DFT results

According to r2SCAN, aluminum on the gallium site near the interface of a-SiO2 on a-InGaZnO4 (in the amorphous InGaZnO4, 2.6 Å away from interface 1) (remark: one site in one model; shallow levels aren't counted) has a thermodynamically stable charge state for all Fermi levels in the gap of amorphous InGaZnO4 of 0.00 e.

At the LAK ΔSCF on r2SCAN geometries level, an In atom (neighbours O at 2.01, 2.03, 2.17, 2.18 and 2.48 Å; nearest metal Ga at 3.03 Å) in am-InGaZnO4 (non-defective cell, melt-quench realization 4) (remark: not checked against measurements; a learned potential made the glass) shows a ΔBE(In 3d) relative to the In mean in the defect-free film of -0.09 eV.

According to PW6B95-D3(BJ)//ωB97X-D3(BJ) (ωB97X-V for some structures), the reactant complex of the gas-phase reaction Ru(C6H6) + Si(OH)4 → RuH(OSi(OH)3)(C6H6) (triplet; second reactant: a molecular model of a silanol, in a model with no Si-H; surface modeled: silica) (remark: not checked against measurements) has an enthalpy at 298 K with respect to the infinitely separated reactants of -68.3 kJ mol⁻¹.

According to PBEsol ΔSCF on r2SCAN+rVV10 geometries, an O atom (in C6H20HfN3O3Zr; bonded to H, Zr and Hf) of the adsorbed product of the step Zr-O-H* + Hf(NMe2)4 → Zr-O-Hf(NMe2)3* + HNMe2 (earlier: ZrCl4 binds at O-H and loses Cl as HCl, then H2O replaces the grafted group's Cl with OH, releasing HCl (three times)) on hydroxylated α-cristobalite SiO2(101) (single silanols, 4.9 OH/nm²) (surface coverage 0.61 nm⁻²) (remark: its lab check passed, but had no case like this; the product may have lower forms) has an O 1s BE (vs. E_vac of the adsorbate-free surface, one-point calibration to experiment) of 537.66 eV and a binding energy offset of the oxygen 1s photoemission peak from the substrate's own peak of -0.28 eV.

According to HSE06, C on N's site next to interstitial H in beta-Si3N4 [P63/m] (charge -1, spin 1/2, on the N site with 3 Si at a mean 1.74 Å, about Cs symmetry, nucleus: N with 3 Si at 1.70 to 1.73 Å, 1.73 Å from the atom with the most spin) (remark: this charge is never the stable one) has a ¹⁴N principal hyperfine coupling constant (smallest in magnitude) of 54.7 MHz, a ¹⁴N A-tensor eigenvalue of intermediate magnitude of 55.1 MHz, a largest-magnitude principal value of the ¹⁴N hyperfine tensor of 61.6 MHz and a core-polarization correction to the ¹⁴N Fermi-contact hyperfine coupling of -0.88 MHz.

At the ωB97M-V/SMD//B3LYP-D4 level, the first intermediate in the aqueous cleavage of the Hf-O bond of Hf(OH)3-OSi(OH)3 (a cluster model of a silicate of Hf) by HCl (3 further explicit waters, etchant at 1 mol/L, its parts already together, a path on which the metal first binds the new group; at this point: with the bond whole and a new group other than water on the metal) shows a WBI of the Hf–O bond to the leaving group of 0.74, an IAO partial charge of the central Hf of 1.63 e, an IAO charge on the leaving O of -0.95 e and a Wiberg bond order of the new Hf–Cl bond of 0.66.

According to rev-vdW-DF2, solid-state HfBr4 (molecular crystal, space group Pa-3, 8 formula units per primitive cell, hypothetical packing copied from the Ti analogue) (remark: the real compound may be bridged, and far less volatile) has a calculated density of 4.460 g/cm³, a lattice constant of 11.405 Å and a lowest Γ-point optical phonon wavenumber of 21 1/cm.

According to HSE06 on r2SCAN+rVV10 geometries, P21/c Hf0.5Zr0.5O2 with 6.25% of the cations replaced by Ti (ε_xx = ε_yy = -2% referred to the polar phase's (001) plane, this phase's own lowest-energy orientation, one SQS realization, Hf15Zr15Ti2O64) (remark: not checked against measurements) has a shift of the highest occupied level from its position in the polar Pca2_1 film, using anion alignment of -0.08 eV and a CBM relative to the polar Pca21 film's CBM, anion-aligned of -0.01 eV.

At the harmonic transition-state theory on r2SCAN+rVV10//rev-vdW-DF2 level, the reaction NH2N* → NHN* + H* on N/Ti-terminated TiN(100) (remark: the same calculation in rev-vdW-DF2 missed its lab check on barriers) shows a lg(k_fwd/s⁻¹) at 200 °C of 3.0, a lg(k_fwd/s⁻¹) at 300 °C of 4.7, a lg(k_fwd/s⁻¹) at 400 °C of 5.9 and a log10 of the reverse reaction rate per site in s⁻¹ at unit coverages and 300 °C of 5.1.

At the RPBE//rev-vdW-DF2 level, SiHCl3* → SiHCl2* + Cl* on the Si-terminated TaSi2(10-12) surface (remark: not checked against measurements) shows a Δ_rE for separately adsorbed species of -0.50 eV.

According to rev-vdW-DF2, Si_ad on Cu(111) has a q_ads (Bader) of 0.30 e, a change in work function due to adsorption of one adsorbate per 0.9 nm² of -0.01 eV and a highest harmonic wavenumber of the adsorbate of 292 1/cm.

At the r2SCAN+rVV10 level, pseudomorphic Cu/Pt(100) (remark: this method missed its lab check on wetting; the program warned about an electronic state) shows a ΔE per atom for adding monolayer 2 from unstrained bulk metal of 0.05 eV and a ΔE per atom for adding monolayer 3 from unstrained bulk metal of 0.01 eV.